Task: estimate the r²SCAN result for WSiC₂ (P6₃mc, hexagonal).
Answer: ΔEf 0.2 eV/atom

Q: What does GGA-PBEsol give for SrPbZrNbO6 (P2/m)?
A: The mean bond length at the Sr site for 8-fold coordination is 2.733 Å and the mean bond length at the Pb site for 8-fold coordination is 2.743 Å.

Q: What does r²SCAN give for YMnAs2 (P4/nmm)?
A: The total magnetic moment per atom is 1.0 μB per atom.

Q: What does LAK give for trigonal Li₂ZrF₆ (101̄0) (12.9 Å film)?
A: The electron affinity χ is 1.9 eV.

Q: What does GGA-PBE give for the (11-20) surface of Hf4N3 (R3m) (8.0 Å film)?
A: The electron work function is 3.5 eV.

Task: estimate the LDA+SOC result for AcH₂ (111) (Fm3̄m, cubic) (13.5 Å film).
Answer: E_surf 0.7 J m⁻²

Task: estimate the GGA-PBE result for CsKAgSbCl6 (F-43m).
Answer: mean high-frequency relative permittivity 4.283, long-wavelength refractive index n∞ averaged over polarisation directions 2.070 and signed birefringence (nε − nω) 0.000

Task: estimate the GGA-PBE result for HfZr₂CN₂ (110) (I4mm, tetragonal) (6.9 Å film).
Answer: computed band gap Eg 0.0 eV

Task: estimate the revPBE+D3(BJ) result for BiSbSeTe₂ (R3m, rhombohedral) (remark: doubtful: it includes the strain energy of another functional's geometry).
Answer: ΔEf -0.2 eV/atom

Q: What does optB88-vdW give for LaZnSbO (100) (P4/nmm, tetragonal) (6.3 Å film)?
A: The computed smallest direct gap is 0.417 eV.

Task: estimate the LAK result for a lead dopant on a bismuth site in BiTaN₂S (P6̄m2, hexagonal) (1 in 6).
Answer: near-Fermi-level density of states (DOS, window half-width ≈ 0.4 eV) 0.150 states/eV per atom

Q: What does GGA-PBE give for Ta₂VSi₆ (C222, orthorhombic)?
A: The ΔEf is -0.5 eV/atom.